Compound  Symmetry  System  Functional  Remark  ²⁵Mg quadrupolar coupling constant CQ [MHz]  Spin density integrated over the atom's Voronoi cell [electrons]
MgO  Fm-3m  N on O's site next to interstitial H, charge -1, spin 1/2, about Cs symmetry, nucleus: Mg with 1 H at 1.88 Å and 6 O at 2.08 to 2.19 Å, 1.88 Å from the atom with the most spin, mean of 2 alike  DD-PBE0 on HSE06 geometries  this charge is never the stable one  -1.61  -0.002